[r2SCAN+rVV10] adsorbed MoF6 on a bare α-MoO3 (010) surface, not dissociated, surface concentration 0.77E14 cm-2 (remark: not checked against measurements): adsorption energy E_ads (negative = exothermic) = -0.40 eV
[PBE0-D3(BJ)//ωB97X-D3(BJ)] O atom loss from gaseous GaOI to form GaI (remark: not checked against measurements): 0 K bond dissociation energy = 3.08 eV
[r²SCAN] a-GaZnO (Ga:Zn = 1:1), O atom (bonded to 1 Ga and 2 Zn; to 2 Ga and 2 Zn without the defect; 3.31 Å from the defect) at interstitial H (charge +1; as a hydroxyl; nearest metals Ga at 2.4 Å, Ga at 2.6 Å, Zn at 2.6 Å, Zn at 2.6 Å and Zn at 2.6 Å) (remark: such values missed their lab check; a learned potential made the glass; includes a lasting rearrangement of the glass): C_Q(¹⁷O) = 4.18 MHz, asymmetry parameter of the nuclear quadrupole interaction = 0.78
[a mean-field microkinetic model on optB88-vdW//rev-vdW-DF2 (worse than guessing on published processes)] thermal ALD of Ir on Ir(111) from IrCl(CO)3, then Zn(C2H5)2, doses: 10 Pa for 2 s then 100 Pa for 10 s, with 5 s purges (remark: this model missed its lab check; the model has no sink for the precursor's carbon, so any that stays limits growth; unlimited, CVD-like growth from an endless supply of gas, with solid C favoured): net Ir atom uptake per ALD cycle at 200 °C = 42 atoms/nm², net Ir atom uptake per ALD cycle at 300 °C = 65 atoms/nm², net Ir atom uptake per ALD cycle at 400 °C = 1600 atoms/nm²
[HSE06 on r2SCAN geometries] amorphous In-Ga-Zn oxide (In:Ga:Zn = 1:1:4), O atom (bonded to 2 In and 2 Zn; 3.56 Å from the defect) at interstitial H (charge -1; as a hydroxyl; nearest metals Ga at 2.5 Å, Zn at 2.7 Å, In at 2.8 Å, Ga at 3.4 Å and Zn at 3.6 Å) (remark: such values missed their lab check; a learned potential made the glass; metals trap two of the electrons, and in HSE06 such forms are almost never as stable as charge +1; includes a lasting rearrangement of the glass): C_Q(¹⁷O) = 2.42 MHz
[r2SCAN+rVV10] clean (100) surface of TiN, reaction [C5H7O2]* + Ru(chd)(CO)3 → [C5H7O2]Ru(chd)(CO)2* + CO (Ru(chd)(CO)3 = tricarbonyl(1,3-cyclohexadiene)ruthenium) at a full inhibitor layer of acetylacetone (enol) (bound by Hacac → C5H7O2* + ½ H2; 3.4 per nm²), less one molecule per cell,, 1.78 nm² of surface per supercell (remark: not checked against measurements; from a constrained structure, not a true saddle): transition-state energy relative to the separated reactants = 1.99 eV
[G₀W₀@r2SCAN + r2SCAN relaxation energies] ferroelectric LiNbO3 [R3c], P on Nb's site (remark: the host's gap is unsure; the carriers probably lie mostly on the host's atoms; not converged with the cell's size; not checked against measurements): (+4/+2) CTL above the VBM = 1.57 eV, (+2/0) CTL above the VBM = 1.74 eV
[HSE] wurtzite gallium nitride [P63mc, hexagonal], Mn incorporated on the Ga sublattice (Mn_Ga), charge -1, spin 5/2, about C3v symmetry, nucleus: Ga with 4 N at 1.91 to 1.97 Å, 3.18 Å from the atom with the most spin, mean of 3 alike: nuclear quadrupole coupling constant (NQCC) of gallium-69 = -12.5 MHz, nuclear quadrupole coupling asymmetry η = 0.18, atomic spin population (Voronoi partitioning) = 0.008 electrons, s-orbital spin population in the atom's PAW sphere = 0.002 electrons, spin-up minus spin-down p occupation in the atom's PAW sphere = 0.003 electrons, d-orbital spin population in the atom's PAW sphere = 0.002 electrons
[r²SCAN] amorphous phase of In-Ga-Zn-O with 2:1:1 cation stoichiometry, O atom (neighbours Zn at 2.00 Å (which has 3 O), In at 2.06 Å (5 O), In at 2.11 Å (5 O); 2.92 Å from the defect) at an O vacancy (charge 0; the missing O was bonded to 3 In and 1 Zn; nearest metals Zn at 1.8 Å, In at 1.9 Å, In at 2.1 Å, In at 2.2 Å and In at 3.6 Å) (remark: not checked against measurements; a learned potential made the glass; includes a lasting rearrangement of the glass; with the core hole its sign may differ): initial-state O 1s core-level binding energy shift relative to the O average in the defect-free film = -0.38 eV, ΔE_B(O 1s, initial state) with respect to the same site in the defect-free cell = -0.76 eV
[r2SCAN+rVV10] one Mo atom on free-standing single-layer 1H-MoS2 with 2 S vacancies at nearest separation across the two faces, at +2% (tensile) biaxial strain, at its final position after adsorption: q_Bader(Mo) = 0.38 e, Hirshfeld spin population of Mo, N↑ − N↓ = 0.00 Bohr magnetons, M_tot = 0 Bohr magnetons, nearest-neighbour Mo-Mo distance = 2.39 angstrom, shortest Mo–S distance d_min = 2.62 angstrom
[r2SCAN+rVV10] wurtzite-type Al0.83Sc0.17N with lanthanum substituted on 8.33% of the cation sites, cell and ions relaxed to zero stress, single Al36Sc8La4N48 SQS cell: longitudinal bulk acoustic wave velocity along the c axis, open circuit = 8.79 km s⁻¹
[ωB97M-V//ωB97X-D3(BJ)] decomposition of gaseous GeF4(NH3)⁻ (loosely associated fragments) into neutral GeF3(NH3) and the F⁻ anion (remark: not checked against measurements): reaction energy for dissociation at 0 K = 3.01 eV
[GGA-PBEsol] tetragonal (P42/nmc) HfO2 with V on 12.5% of the cation sites and compensating vacancies on 3.12% of the cation sites, stress-free, one quasi-random Hf27V4O64 cell (remark: the same calculation in r2SCAN+rVV10 missed its lab check; the tetragonal cell is distorted, and is tetragonal only on average): orientationally averaged static dielectric constant, clamped cell = 30.0, smallest principal static relative permittivity, strain-clamped = 21.2, intermediate principal clamped static permittivity ε^S = 30.4, largest principal low-frequency dielectric constant, clamped (fixed strain) = 38.5
[PBE0-D3(BJ)//ωB97X-D3(BJ)] gas-phase reaction MoCl5 + SiF(OH)(OSiH3)2 → Mo(OSiF(OSiH3)2)Cl4 + HCl, second reactant: a molecular model of a silanol beside a fluoride; surface modeled: silica (remark: not checked against measurements): enthalpy of the doublet transition state relative to the separated reactants at 298 K = -3.3 kJ mol⁻¹
[r2SCAN molecular dynamics] germanium [Fd-3m, cubic], germanium recoil atom, struck atom bonded to 4 Ge, 17.2 eV transferred, single event, 144 atoms per cell, 0 K, initial momentum along [-1 -0.52 -0.09], 43° off the direction to a bonded atom, Ge lying 3.8 Å downrange at a lateral offset of 1.2 Å: E_pot(t = 664.62 fs) − E_pot(perfect crystal) = 10.37 eV, E_pot(t = 1002.12 fs) − E_pot(perfect crystal) = 8.41 eV
[ωB97X-D3(BJ)] gaseous MoMeCl5⁺, doublet, rearranged, cation of: pentachloro(methyl)molybdenum: Hirshfeld charge on Mo = 0.70 e, least positive Hirshfeld charge at a single Cl center = 0.00 e, highest net charge on an individual chlorine atom from Hirshfeld population analysis = 0.09 e, Hirshfeld spin population on the Mo atom = 0.76, least positive Hirshfeld spin population of any chlorine atom = 0.01, maximum Hirshfeld atomic spin population for Cl = 0.09
[r2SCAN+rVV10] Hf0.5Zr0.5O2:Ti (Pca2₁, Ti on 6.25% of cation sites), (111) film, +3% biaxial strain, one Hf15Zr15Ti2O64 SQS (remark: not checked against measurements): calculated bandgap (counting any defect levels) = 3.43 eV
[optB88-vdW//rev-vdW-DF2] N adatom on Rh(111) (remark: the same calculation in rev-vdW-DF2 missed its lab check): energy of formation from NH3(g) and H2(g) = 0.36 eV
[r²SCAN] amorphous phase of In-Ga-Zn-O with 3:1:2 cation stoichiometry, O atom (bonded to 2 Ga and 1 Zn; 2.80 Å from the defect) at an O vacancy holding one H (charge +1; as H on metal; the missing O was bonded to 1 In, 1 Ga and 2 Zn; nearest metals Ga at 1.7 Å, In at 2.2 Å, Zn at 2.9 Å, Zn at 3.0 Å and Zn at 3.0 Å) (remark: not checked against measurements; a learned potential made the glass; includes a lasting rearrangement of the glass; without the cell's charged background, about 0.2 eV higher per unit of positive charge; with the core hole its sign may differ): initial-state O 1s core-level binding energy shift relative to the O average in the defect-free film = 0.07 eV, ΔE_B(O 1s, initial state) with respect to the same site in the defect-free cell = 0.15 eV
[r2SCAN+rVV10] a Si dangling bond (backed by three Si) near the interface of Si2N2O on Si(001), 1.0 Å into the Si from interface 2, total charge 0, reaction: Si• + H2 → Si-H + H (remark: one path at one site in one model; the released atom ends up bonded, not free; an end point may not be fully relaxed; the path dips below its end; the same calculation in HSE06 missed its lab check): ΔE_FS vs. DB⁰ + H2(g) = 0.43 eV
[r²SCAN] polar orthorhombic (Pca21) ZrO2, (101) film at -2% biaxial strain, single domain, axis 1 the long one and 3 along the polarization as counted from fluorite (remark: not checked against measurements): e33 = -1.81 C m⁻², e31 = -1.74 C m⁻², e32 = -2.35 C m⁻², e15 = -0.29 C m⁻², e24 = 0.71 C m⁻²
[LAK] Ti_Hf defect in an MIM stack of orthorhombic Hf0.5Zr0.5O2 between TiN(111) electrodes with an excess of 5.6 O/nm², 7-fold O-coordinated site in o-Hf0.5Zr0.5O2, 3.0 Å from the outer electrode plane at interface 1, 6.3×10¹³ cm⁻² (remark: one site in one model; not checked against measurements): formation energy at the electrode's Fermi level (against hcp Ti and hcp Hf) = -0.08 eV
[ωB97M-V//ωB97X-D3(BJ)] the gas-phase dissociative ionization e⁻ + MePO3H2 → CH3P(O)OH + OH⁺ + 2 e⁻, parent molecule: methylphosphonic acid (remark: not checked against measurements): reaction threshold energy from thermochemistry at 0 K = 18.10 eV
[r2SCAN+rVV10] organosilicate glass (SiCOH) with CH3/Si = 2/3 (Si27C18O45H54 model), reaction Si-O + H2O → Si-OH + H-O of one molecule with one Si-O bond, single typical site: bond length 1.62 Å, Si under attack with 3 O and 1 C neighbors, departing O with 2 Si neighbors and a bond angle of 150° (remark: this method missed its lab check on reaction energies; the glass is a bond-switching model): G(products) − G(reactants) at 25 °C with each gas at 1 bar = 0.63 eV, G(products) − G(reactants) at 400 °C with each gas at 1 bar = 1.24 eV, G(products) − G(reactants) at 900 °C with each gas at 1 bar = 2.02 eV
[ωB97X-D3(BJ)] gaseous MoO(OH)⁻, triplet, anion of: hydroxooxomolybdenum: minimum center–ligand bond length r(Mo–O) = 1.701 angstrom, maximum Mo–O distance (central atom to ligand) = 1.940 angstrom, bond angle ∠(O–Mo–O) = 143 °
[r2SCAN-D4//PBE0-D3(BJ)] gas-phase reaction La(iPr)3 → La(iPr)2 + iPr (remark: not checked against measurements): bond dissociation enthalpy at 298 K = 228.0 kJ mol⁻¹
[r2SCAN on r2SCAN+rVV10 geometries] α-cristobalite SiO2(101) with 4.9 single silanols per nm², N atom (in C12H34HfN4; bonded to H, 2 C and Hf; donating an H bond to O; N-C 1.48 Å, N-Hf 2.30 Å) of reacted Hf(NEtMe)4 (turned into C12H34HfN4 (with H2 from the slab, on O)), coverage 0.61 per nm² (remark: other products may be lower): N Bader charge (ground state) = -1.26 e, Bader charge of N with the core hole (hole charge included) = -1.23 e, Bader electrons gained by the adsorbate upon core-hole creation (overestimates the charge transfer) = 0.11
[optB86b-vdW on r2SCAN geometries] tungsten disilicide [I4/mmm, tetragonal], vacancy-mediated Co diffusion, substitutional on the W site, paired with V_W (remark: not checked against measurements; may not be converged with the cell's size): impurity–vacancy binding energy (positive if attractive) = 0.24 eV
[r²SCAN] C11b Zr2Cu, cell and coordinates from the r²SCAN meta-GGA (remark: the lattice has imaginary phonons at 295 K in one or more functionals): ρ₀λ product along a (constant mean free path approximation) = 14.0 ×10⁻¹⁶ Ω m², (ρ₀λ)_c, constant mean free path = 22.6 ×10⁻¹⁶ Ω m², ρλ (constant λ, from direction-averaged σ) = 16.0 ×10⁻¹⁶ Ω m²
[harmonic transition-state theory on optB88-vdW//rev-vdW-DF2] the reaction CCHC(C)CH(C)O* → CCHC(C)CHC* + O* on Ru(10-11) (remark: the same calculation in rev-vdW-DF2 missed its lab check on barriers): log10(k_f/s⁻¹) at 200 °C = 11.0, log10(k_f/s⁻¹) at 300 °C = 11.4, log10(k_f/s⁻¹) at 400 °C = 11.7, log10 of the backward rate constant in site⁻¹ s⁻¹ at 300 °C and unit coverages = -3.7
[ωB97X-D3(BJ)] gas-phase reaction Ir(acac)(COD) + H2 → IrH2(acac)(COD), acac: acetylacetonate, cod: 1,5-cyclooctadiene: Hirshfeld partial charge on the Ir atom of the first reactant = 0.20 e, H-H bond length (reacting bond, second reactant) = 0.76 angstrom, Mayer bond order for the H-H bond of the second reactant that undergoes reaction = 1.00
[r2SCAN+rVV10//rev-vdW-DF2] dissociation step *CH3C(C)CH → *CH3CC + *CH on the (110) facet of Mo (remark: not checked against measurements): ΔE_rxn (species adsorbed separately) = -0.96 eV